Computed values

When the (010) surface of Ca3Zn2Ge4 (C2/m) (8.4 Å film) is calculated with WC, the theoretical electronic band gap is 0.00 eV. We ran r2SCAN+SOC on a neutral boron vacancy defect (VB) in BBa2Ge2Ir2 (No. 12) (28-atom cell, chemical potentials of the pure elements) (remark: doubtful: it includes the strain energy of another functional's geometry) and found that its formation enthalpy is 1.72 eV. We ran DFT (r2SCAN) on a (0001) slab of Co9Ta2W (t_film ≈ 12 Å, surface ∥ parent {111}_cubic) and found that its workfunction is 5.05 eV. We ran r2SCAN+rVV10 on antimony substituting for bismuth (SbBi) (site 2 of 3) in Bi3SeTe2 (No. 164) (substituted fraction x = 1/18) and found that its cell parameter a is 4.338 Å, its unit-cell parameter c is 24.43 Å, its avg. dopant–NN distance (6 neighbors) is 3.039 Å and its ΔV_atom/V_atom is -0.315 %. We ran DFT-PBEsol on In3N6Sc2Y (No. 8) and found that its formation enthalpy is -0.89 eV/atom. When Pt5Se8Te2 (P3m1) is calculated with HSEsol, the density of states within about 0.4 eV of the Fermi energy is 0.217 states/eV per atom. When the Pd4RhY5 (101) surface (No. 123) (slab thickness = 6.8 Å) is calculated with r2SCAN+rVV10, the surface energy γ is 1.65 J/m^2. We ran hybrid DFT (HSE06) on the (11-20) surface of MgHg2Zn2Te5 (R3m) (8.9 Å film) and found that its theoretical electronic band gap is 2.02 eV. We ran DFT-PBEsol on the Mg5NiPd4 (110) surface (No. 123) (slab thickness = 8.5 Å) and found that its surface energy γ is 1.33 J/m^2. We ran DFT (r2SCAN) on Bi2PtSr6 (No. 189) and found that its density of states within about 0.2 eV of the Fermi energy is 0.655 states/eV per atom. We ran r2SCAN+D3(BJ)-ATM on the C3N2Ti8 (110) surface (No. 12) (slab thickness = 10.2 Å) and found that its surface energy γ is 2.80 J/m^2. When Rb2KCu3AsP (R3m) is calculated with PET-OMAD-S (machine-learned potential), the formation enthalpy is -0.24 eV/atom. We ran PET-MAD-S 1.6 (machine-learned potential) on the BaIn5Y4 (110) surface (No. 123) (slab thickness = 10.7 Å) and found that its surface energy γ is 0.83 J/m^2. When the Cu5Ni (10-10) surface (No. 164) (slab thickness = 8.7 Å) is calculated with DFT-PBEsol, the density of states within about 0.2 eV of the Fermi energy is 0.551 states/eV per atom and the maximum local spin moment is 0.000 μ_B. We ran optPBE-vdW on the CoNb4Ru5 (110) surface (No. 12) (slab thickness = 11.9 Å) and found that its workfunction is 4.31 eV. When tin substituting for iodine (SnI) (site 2 of 2) in a sheet of I4InLiO12 (substituted fraction x = 1/8) is calculated with HISS, the theoretical energy separation between the highest filled and lowest empty states is 3.661 eV, the total magnetic moment per cell is 1 μ_B and the maximum local spin moment is 0.869 μ_B. We ran N12 on a neutral tungsten-on-iridium antisite defect (WIr) in IrNb6W (No. 38) (32 atoms per supercell) and found that its density of states within about 0.4 eV of the Fermi energy is 0.837 states/eV per atom. When Ag2MgZn (No. 123) is calculated with SG4, the density of states within about 0.4 eV of the Fermi energy is 0.254 states/eV per atom. When Ge2LaNi (No. 62) is calculated with DFT (r2SCAN), the volume per atom is 19.6 Å³ per atom. We ran DFT-PBEsol on Cr2S4Zr (No. 12) and found that its cell parameter a is 13.09 Å, its lattice parameter b is 3.427 Å, its unit-cell parameter c is 6.024 Å, its calculated density is 4.439 g/cc, its mean NN distance is 2.385 Å and its angle β between the conventional lattice vectors a and c is 116.4 deg. We ran LDA+U on a sheet of NpOI (P4/nmm) (2 layers) and found that its maximum local spin moment is 4.047 μ_B. We ran vdW-DF-C09 on magnesium substituting for titanium (Mg_Ti) (site 2 of 2) in C4TaTi4V3 (No. 160) (substituted fraction x = 1/8) (remark: doubtful: it includes the strain energy of another functional's geometry) and found that its energy of substitution is 2.00 eV. We ran rev-vdW-DF2 on a neutral S vacancy (site 6 of 7) in In2Sn3S7 (P21/m) (48-atom cell, from the pure elements) (remark: doubtful: it includes the strain energy of another functional's geometry) and found that its formation enthalpy is 1.71 eV. When CsI4Tl (No. 14) is calculated with SCAN+rVV10, the formation enthalpy is -1.06 eV/atom. When In5AsP3Sb (P1) is calculated with BLYP (remark: doubtful: the gap is so narrow that the bands may be crossed or inverted), the theoretical electronic band gap is 0.03 eV. When the CuPt4 (110) surface (No. 87) (slab thickness = 4.3 Å) is calculated with r2SCAN+SOC, the density of states within about 0.2 eV of the Fermi energy is 1.472 states/eV per atom. We ran DFT (LDA) on tin substituting for indium (SnIn) in In2ScZr9 (No. 123) (substituted fraction x = 1/4) (remark: doubtful: it includes the strain energy of another functional's geometry) and found that its energy of substitution is -0.52 eV. When a neutral osmium vacancy defect (VOs) in cubic BaO3Os (35 atoms per supercell) is calculated with HISS, the total magnetic moment per cell is 16 μ_B and the maximum local spin moment is 1.403 μ_B. We ran r2SCAN+SOC on bromine substituting for tellurium (BrTe) (4-fold site) in Te3TiZr (No. 2) (substituted fraction x = 1/18) and found that its density of states within about 0.4 eV of the Fermi energy is 0.714 states/eV per atom. When Ge substituting for In (site 1 of 2) in Pt12PdIn3 (P4/mmm) (1 in 6) is calculated with SCAN+rVV10, the density of states within about 0.4 eV of the Fermi energy is 0.785 states/eV per atom. We ran DFT-PBEsol on a neutral lead vacancy defect (VPb) (site 2 of 2) in CdPb3SeTe3 (No. 47) (32-atom cell, chemical potentials of the pure elements) (remark: doubtful) and found that its formation enthalpy is 1.86 eV. When the Au2BaCa2 (010) surface (No. 36) (slab thickness = 14.6 Å) is calculated with r2SCAN+SOC (remark: doubtful: it includes the strain energy of another functional's geometry), the surface energy γ is 0.57 J/m^2.